Relaxed structures from a DFT study of Al(CH3)2 adsorbed on Al-terminated Al3Ti(110) precovered with 15.0 F per nm²

They can include metastable forms and reference structures, such as a clean host or a free molecule. Learned potentials proposed many of the starting structures, and made any amorphous part.

A slab (Al67C2F21H6Ti18), relaxed in rev-vdW-DF2 with the first 48 atoms held:
114
Lattice="10.842 0 0 -2.7105 12.9145 0 0 0 27.5" pbc="T T F"
Al 1.355 2.152 6
Al 4.066 2.152 6
Al 6.776 2.152 6
Al 9.487 2.152 6
Al -1.355 6.457 6
Al 1.355 6.457 6
Al 4.066 6.457 6
Al 6.776 6.457 6
Al -1.355 10.762 6
Al 1.355 10.762 6
Al 4.066 10.762 6
Al 6.776 10.762 6
Al 0 0 7.355
Ti 2.711 0 7.355
Al 5.421 0 7.355
Ti 8.132 0 7.355
Ti 0 4.305 7.355
Al 2.71 4.305 7.355
Ti 5.421 4.305 7.355
Al 8.132 4.305 7.355
Al 0 8.61 7.355
Ti 2.711 8.61 7.355
Al 5.421 8.61 7.355
Ti 8.131 8.61 7.355
Al 1.355 2.152 8.71
Al 4.066 2.152 8.71
Al 6.776 2.152 8.71
Al 9.487 2.152 8.71
Al -1.355 6.457 8.71
Al 1.355 6.457 8.71
Al 4.066 6.457 8.71
Al 6.776 6.457 8.71
Al -1.355 10.762 8.71
Al 1.355 10.762 8.71
Al 4.066 10.762 8.71
Al 6.776 10.762 8.71
Ti 0 0 10.066
Al 2.711 0 10.066
Ti 5.421 0 10.066
Al 8.132 0 10.066
Al 0 4.305 10.066
Ti 2.71 4.305 10.066
Al 5.421 4.305 10.066
Ti 8.132 4.305 10.066
Ti 0 8.61 10.066
Al 2.711 8.61 10.066
Ti 5.421 8.61 10.066
Al 8.131 8.61 10.066
Al 1.336 6.47 11.335
Al 1.384 2.176 11.429
Al 4.066 2.169 11.431
Al 6.788 2.165 11.446
Al 4.059 6.427 11.411
Al 9.464 6.458 11.436
Al 1.35 10.759 11.427
Al 6.777 6.466 11.521
Al -1.363 10.774 11.476
Al 4.048 10.751 11.491
Al 9.486 2.137 11.551
Al 6.762 10.753 11.572
Ti 2.674 0.018 12.724
Al 0.06 0.088 12.71
Ti 5.443 4.303 12.715
Ti -0.009 4.368 12.658
Al 5.302 8.532 12.695
Ti 8.112 8.613 12.684
Ti 5.436 12.88 12.749
Al 5.273 0.03 12.793
Al 8.149 4.258 12.772
Al 2.757 4.428 12.813
Ti 2.702 8.548 12.756
Al 0.1 8.62 12.767
F 6.566 0.17 14.039
Al 1.337 6.522 13.995
F -1.195 8.536 14.042
Al 3.942 2.161 14.195
Al 1.439 10.735 14.178
Al 4.023 6.415 14.265
F 0.631 3.136 14.37
Al 6.69 10.661 14.414
F 7.206 8.917 14.522
F 6.161 12.354 14.645
Al 9.59 2.77 14.688
Al 6.613 5.68 14.692
Al 6.422 3.036 14.835
Al -1.049 5.591 14.783
Al -1.035 11.664 14.839
Al 1.394 1.423 14.872
Al 3.667 9.439 15.071
F 7.97 2.224 15.344
F 8.234 6.348 15.284
F 5.603 6.942 15.413
F 8.211 10.992 15.376
F 5.287 10.185 15.479
F 10.489 1.509 15.623
F 5.231 1.963 15.623
F 2.69 2.436 15.621
F 0.209 6.589 15.591
F 0.105 10.485 15.555
F 2.689 10.907 15.568
F 9.687 4.156 15.935
F 3.352 6.042 16.018
F 1.622 0.043 16.12
F 6.64 4.399 16.063
F 3.579 8.611 16.669
Al 3.418 7.003 17.586
H 0.927 7.628 17.864
H 5.927 7.266 18.117
H 5.412 5.592 18.372
H 1.22 5.975 18.426
C 1.647 6.991 18.399
C 5.103 6.643 18.498
H 1.693 7.345 19.441
H 5.024 6.826 19.581

A slab (Al67C2F21H6Ti18), relaxed in rev-vdW-DF2 with the first 48 atoms held:
114
Lattice="10.842 0 0 -2.7105 12.9145 0 0 0 27.5" pbc="T T F"
Al 1.355 2.152 6
Al 4.066 2.152 6
Al 6.776 2.152 6
Al 9.487 2.152 6
Al -1.355 6.457 6
Al 1.355 6.457 6
Al 4.066 6.457 6
Al 6.776 6.457 6
Al -1.355 10.762 6
Al 1.355 10.762 6
Al 4.066 10.762 6
Al 6.776 10.762 6
Al 0 0 7.355
Ti 2.711 0 7.355
Al 5.421 0 7.355
Ti 8.132 0 7.355
Ti 0 4.305 7.355
Al 2.71 4.305 7.355
Ti 5.421 4.305 7.355
Al 8.132 4.305 7.355
Al 0 8.61 7.355
Ti 2.711 8.61 7.355
Al 5.421 8.61 7.355
Ti 8.131 8.61 7.355
Al 1.355 2.152 8.71
Al 4.066 2.152 8.71
Al 6.776 2.152 8.71
Al 9.487 2.152 8.71
Al -1.355 6.457 8.71
Al 1.355 6.457 8.71
Al 4.066 6.457 8.71
Al 6.776 6.457 8.71
Al -1.355 10.762 8.71
Al 1.355 10.762 8.71
Al 4.066 10.762 8.71
Al 6.776 10.762 8.71
Ti 0 0 10.066
Al 2.711 0 10.066
Ti 5.421 0 10.066
Al 8.132 0 10.066
Al 0 4.305 10.066
Ti 2.71 4.305 10.066
Al 5.421 4.305 10.066
Ti 8.132 4.305 10.066
Ti 0 8.61 10.066
Al 2.711 8.61 10.066
Ti 5.421 8.61 10.066
Al 8.131 8.61 10.066
Al 4.071 2.165 11.34
Al 6.801 2.141 11.421
Al 1.406 2.217 11.449
Al 1.354 6.479 11.388
Al 1.356 10.788 11.414
Al 9.52 2.136 11.516
Al 4.079 6.434 11.498
Al 9.463 6.45 11.455
Al 6.772 6.462 11.455
Al -1.364 10.777 11.481
Al 4.059 10.767 11.486
Al 6.763 10.74 11.554
Ti 2.684 0.044 12.736
Ti 8.132 0.007 12.663
Al 0.094 0.133 12.705
Ti 5.455 4.169 12.695
Ti -0.007 4.373 12.685
Al 5.356 8.541 12.712
Ti 2.715 8.624 12.738
Al 8.15 4.16 12.767
Al 2.756 4.474 12.777
Al 0.117 8.644 12.772
Ti 8.067 8.606 12.767
Al 5.302 0.173 12.861
Al 3.897 2.318 14.006
F -1.177 8.57 14.039
F 6.656 0.083 14.078
Al 6.548 6.142 14.113
Al 1.358 6.5 14.16
Al 1.375 10.809 14.156
Al 6.859 10.669 14.39
F 6.498 12.47 14.394
F 0.687 3.231 14.489
Al 9.633 2.855 14.744
Al -1.168 5.65 14.738
F 7.309 8.97 14.748
Al 3.803 7.253 14.832
Al 1.456 1.515 14.896
Al 3.771 9.877 14.852
Al -0.986 11.767 14.909
Al 6.382 3.14 14.966
F 8.074 6.362 15.181
F 8.007 2.28 15.278
F 5.358 10.542 15.41
F 5.387 6.615 15.457
F 8.283 11.09 15.461
F -0.327 1.559 15.636
F 2.841 2.451 15.606
F 2.622 6.142 15.599
F 0.028 6.685 15.575
F 0.119 10.541 15.599
F 2.663 11.077 15.575
F 9.621 4.251 15.959
F 3.839 8.571 16.14
F 1.687 0.159 16.173
F 5.629 2.011 16.283
F 6.607 4.164 16.505
H 3.64 4.307 17.548
Al 5.868 3.049 17.802
H 8.114 1.887 18.246
C 4.168 3.804 18.373
H 3.492 3.024 18.76
C 7.299 2.281 18.873
H 4.301 4.54 19.181
H 6.937 1.449 19.499
H 7.74 3.024 19.557

A slab (Al67C2F21H6Ti18), relaxed in rev-vdW-DF2 with the first 48 atoms held:
114
Lattice="10.842 0 0 -2.7105 12.9145 0 0 0 27.5" pbc="T T F"
Al 1.355 2.152 6
Al 4.066 2.152 6
Al 6.776 2.152 6
Al 9.487 2.152 6
Al -1.355 6.457 6
Al 1.355 6.457 6
Al 4.066 6.457 6
Al 6.776 6.457 6
Al -1.355 10.762 6
Al 1.355 10.762 6
Al 4.066 10.762 6
Al 6.776 10.762 6
Al 0 0 7.355
Ti 2.711 0 7.355
Al 5.421 0 7.355
Ti 8.132 0 7.355
Ti 0 4.305 7.355
Al 2.71 4.305 7.355
Ti 5.421 4.305 7.355
Al 8.132 4.305 7.355
Al 0 8.61 7.355
Ti 2.711 8.61 7.355
Al 5.421 8.61 7.355
Ti 8.131 8.61 7.355
Al 1.355 2.152 8.71
Al 4.066 2.152 8.71
Al 6.776 2.152 8.71
Al 9.487 2.152 8.71
Al -1.355 6.457 8.71
Al 1.355 6.457 8.71
Al 4.066 6.457 8.71
Al 6.776 6.457 8.71
Al -1.355 10.762 8.71
Al 1.355 10.762 8.71
Al 4.066 10.762 8.71
Al 6.776 10.762 8.71
Ti 0 0 10.066
Al 2.711 0 10.066
Ti 5.421 0 10.066
Al 8.132 0 10.066
Al 0 4.305 10.066
Ti 2.71 4.305 10.066
Al 5.421 4.305 10.066
Ti 8.132 4.305 10.066
Ti 0 8.61 10.066
Al 2.711 8.61 10.066
Ti 5.421 8.61 10.066
Al 8.131 8.61 10.066
Al 1.348 6.474 11.326
Al 6.804 2.136 11.429
Al 4.069 2.151 11.386
Al 9.451 6.453 11.439
Al 1.35 10.782 11.392
Al 1.386 2.222 11.466
Al 9.511 2.164 11.536
Al 4.053 6.409 11.497
Al 6.763 6.447 11.537
Al 6.779 10.748 11.547
Al 4.065 10.759 11.471
Al -1.348 10.742 11.563
Ti 5.476 4.199 12.627
Al 0.084 0.138 12.692
Ti 2.671 0.053 12.74
Al 5.331 8.504 12.703
Ti 2.715 8.633 12.735
Ti 8.098 8.596 12.735
Ti 5.431 12.912 12.659
Al 5.287 0.063 12.796
Al 8.162 4.229 12.809
Al 2.8 4.343 12.785
Ti -0.005 4.44 12.786
Al 0.105 8.605 12.785
F 6.625 0.039 14.035
Al 1.52 6.412 13.952
Al 1.293 10.792 14.13
Al 3.957 2.192 14.179
F -1.246 8.088 14.252
Al 6.81 10.737 14.33
F 6.44 12.52 14.432
Al -1.182 6.214 14.488
F 0.629 3.333 14.614
F 7.211 8.985 14.597
Al 6.345 5.598 14.65
Al 6.458 2.968 14.758
Al 3.731 9.954 14.826
Al 1.414 1.534 14.876
Al 9.614 2.96 14.889
Al 3.741 7.34 14.911
Al -1.035 11.774 14.894
F 7.909 6.379 15.112
F 7.993 2.18 15.301
F 5.332 10.562 15.386
F 8.233 11.063 15.424
F 10.495 1.507 15.537
F 5.27 1.9 15.559
F 2.754 2.474 15.642
F 2.489 6.26 15.629
F 5.236 6.628 15.647
F 0.03 10.498 15.57
F 2.58 11.107 15.552
F 6.572 4.318 16.013
F 1.636 0.148 16.158
F 3.756 8.68 16.165
F -0.675 6.345 16.254
F 9.592 3.809 16.48
H 1.723 4.356 17.351
Al -0.716 5.144 17.645
C 1.102 4.714 18.187
H 7.684 5.757 18.165
H 1.615 5.591 18.613
C 8.596 5.593 18.759
H 1.109 3.932 18.963
H 8.778 6.508 19.343
H 8.373 4.793 19.482

A slab (Al67C2F21H6Ti18), relaxed in rev-vdW-DF2 with the first 48 atoms held:
114
Lattice="10.842 0 0 -2.7105 12.9145 0 0 0 27.5" pbc="T T F"
Al 1.355 2.152 6
Al 4.066 2.152 6
Al 6.776 2.152 6
Al 9.487 2.152 6
Al -1.355 6.457 6
Al 1.355 6.457 6
Al 4.066 6.457 6
Al 6.776 6.457 6
Al -1.355 10.762 6
Al 1.355 10.762 6
Al 4.066 10.762 6
Al 6.776 10.762 6
Al 0 0 7.355
Ti 2.711 0 7.355
Al 5.421 0 7.355
Ti 8.132 0 7.355
Ti 0 4.305 7.355
Al 2.71 4.305 7.355
Ti 5.421 4.305 7.355
Al 8.132 4.305 7.355
Al 0 8.61 7.355
Ti 2.711 8.61 7.355
Al 5.421 8.61 7.355
Ti 8.131 8.61 7.355
Al 1.355 2.152 8.71
Al 4.066 2.152 8.71
Al 6.776 2.152 8.71
Al 9.487 2.152 8.71
Al -1.355 6.457 8.71
Al 1.355 6.457 8.71
Al 4.066 6.457 8.71
Al 6.776 6.457 8.71
Al -1.355 10.762 8.71
Al 1.355 10.762 8.71
Al 4.066 10.762 8.71
Al 6.776 10.762 8.71
Ti 0 0 10.066
Al 2.711 0 10.066
Ti 5.421 0 10.066
Al 8.132 0 10.066
Al 0 4.305 10.066
Ti 2.71 4.305 10.066
Al 5.421 4.305 10.066
Ti 8.132 4.305 10.066
Ti 0 8.61 10.066
Al 2.711 8.61 10.066
Ti 5.421 8.61 10.066
Al 8.131 8.61 10.066
Al 1.357 10.777 11.345
Al 6.805 2.138 11.405
Al 4.066 2.157 11.402
Al 1.348 6.478 11.389
Al 9.53 2.12 11.542
Al 1.386 2.176 11.478
Al 4.059 6.417 11.479
Al 9.463 6.47 11.46
Al -1.361 10.768 11.458
Al 4.051 10.777 11.497
Al 6.763 10.762 11.543
Al 6.771 6.451 11.558
Ti 5.478 4.202 12.655
Ti 0.001 4.383 12.671
Al 5.319 8.501 12.705
Ti 2.701 8.627 12.739
Ti 8.102 8.63 12.695
Al -2.647 12.907 12.669
Ti 5.44 12.911 12.713
Al 5.292 0.119 12.775
Al 8.161 4.178 12.767
Al 2.788 4.418 12.796
Al 0.09 8.697 12.827
Ti -0.041 12.904 12.832
F 6.587 0.171 14.04
Al 1.396 10.865 13.983
Al 1.347 6.488 14.137
F -1.236 8.595 14.082
Al 3.987 2.245 14.204
Al 6.719 10.84 14.37
F 0.626 3.303 14.456
F 7.106 9.065 14.517
Al 1.419 1.597 14.574
Al 6.46 5.643 14.643
F 6.248 12.571 14.597
Al 9.597 2.807 14.749
Al -1.18 5.661 14.721
Al 6.473 2.994 14.82
Al 3.783 7.242 14.825
Al 3.664 9.865 14.899
Al -0.954 11.749 15.087
F 8.069 6.385 15.206
F 8.01 2.206 15.416
F 5.252 10.518 15.433
F 8.184 11.137 15.387
F -0.234 1.516 15.552
F 5.254 1.963 15.634
F 2.68 2.402 15.604
F 2.599 6.118 15.574
F 0.017 6.681 15.57
F 5.336 6.68 15.601
F 2.504 11.043 15.586
F 9.607 4.233 15.926
F 6.613 4.374 16.028
F 3.708 8.557 16.162
F -0.296 10.445 16.276
F -1.006 12.666 16.728
H 1.901 12.465 17.843
Al -0.411 11.345 17.9
H 8.049 10.443 18.238
C 1.361 11.816 18.55
H 1.982 10.919 18.707
C -1.926 10.629 18.89
H -1.673 9.675 19.378
H 1.311 12.344 19.516
H -2.255 11.315 19.687

A slab (Al66F21Ti18), relaxed in rev-vdW-DF2 with the first 48 atoms held:
105
Lattice="10.842 0 0 -2.7105 12.9145 0 0 0 27.5" pbc="T T F"
Al 1.355 2.152 6
Al 4.066 2.152 6
Al 6.776 2.152 6
Al 9.487 2.152 6
Al -1.355 6.457 6
Al 1.355 6.457 6
Al 4.066 6.457 6
Al 6.776 6.457 6
Al -1.355 10.762 6
Al 1.355 10.762 6
Al 4.066 10.762 6
Al 6.776 10.762 6
Al 0 0 7.355
Ti 2.711 0 7.355
Al 5.421 0 7.355
Ti 8.132 0 7.355
Ti 0 4.305 7.355
Al 2.71 4.305 7.355
Ti 5.421 4.305 7.355
Al 8.132 4.305 7.355
Al 0 8.61 7.355
Ti 2.711 8.61 7.355
Al 5.421 8.61 7.355
Ti 8.131 8.61 7.355
Al 1.355 2.152 8.71
Al 4.066 2.152 8.71
Al 6.776 2.152 8.71
Al 9.487 2.152 8.71
Al -1.355 6.457 8.71
Al 1.355 6.457 8.71
Al 4.066 6.457 8.71
Al 6.776 6.457 8.71
Al -1.355 10.762 8.71
Al 1.355 10.762 8.71
Al 4.066 10.762 8.71
Al 6.776 10.762 8.71
Ti 0 0 10.066
Al 2.711 0 10.066
Ti 5.421 0 10.066
Al 8.132 0 10.066
Al 0 4.305 10.066
Ti 2.71 4.305 10.066
Al 5.421 4.305 10.066
Ti 8.132 4.305 10.066
Ti 0 8.61 10.066
Al 2.711 8.61 10.066
Ti 5.421 8.61 10.066
Al 8.131 8.61 10.066
Al 1.379 2.182 11.426
Al 4.068 2.164 11.419
Al 4.048 6.435 11.408
Al 1.349 6.457 11.414
Al 9.46 6.453 11.43
Al 1.351 10.765 11.425
Al 6.787 2.168 11.452
Al 6.762 6.476 11.52
Al -1.366 10.773 11.486
Al 4.043 10.766 11.47
Al 9.48 2.147 11.553
Al 6.768 10.753 11.561
Ti 2.664 0.032 12.716
Al 0.057 0.116 12.707
Ti 5.443 4.301 12.713
Ti -0.017 4.37 12.679
Ti 2.7 8.599 12.707
Al 5.293 8.609 12.692
Ti 8.098 8.609 12.689
Ti 5.433 12.881 12.726
Al 5.27 0.045 12.788
Al 8.142 4.283 12.778
Al 2.768 4.378 12.754
Al 0.103 8.623 12.79
F 6.574 0.153 14.029
F -1.21 8.503 14.045
Al 3.919 2.167 14.189
Al 4.098 6.5 14.173
Al 1.384 6.578 14.209
Al 1.434 10.757 14.166
F 0.635 3.174 14.403
Al 6.678 10.607 14.426
F 7.17 8.848 14.543
F 6.207 12.329 14.59
Al 9.594 2.785 14.689
Al 6.428 2.963 14.799
Al -1.103 5.617 14.79
Al 6.549 5.597 14.784
Al -1.05 11.662 14.822
Al 1.387 1.431 14.88
Al 3.636 9.429 15.16
F 7.984 2.175 15.305
F 8.152 6.32 15.325
F 2.734 6.045 15.354
F 8.216 10.945 15.351
F 5.277 10.203 15.482
F 0.1 10.489 15.525
F 2.679 10.964 15.508
F 10.486 1.516 15.616
F 5.222 1.912 15.585
F 2.691 2.422 15.633
F 0.104 6.638 15.643
F 5.394 6.724 15.557
F 9.647 4.165 15.933
F 1.599 0.032 16.106
F 6.629 4.287 16.085
F 3.463 8.548 16.571
